DFT results

formula	symmetry	system	functional	remark	energy cost of the true interstitial over the most stable form, where it replaces a host atom on its site [eV]
Pd2Si (palladium silicide)	No. 189	Ir hopping between interstitial positions	r2SCAN	not checked against measurements	0.31
RuSi (ruthenium monosilicide)	No. 221	vanadium hopping between interstitial positions	r2SCAN	not checked against measurements	0.41
V2N (divanadium nitride)	No. 162	Ti hopping between interstitial positions	RPBE on r2SCAN geometries	not checked against measurements	0.88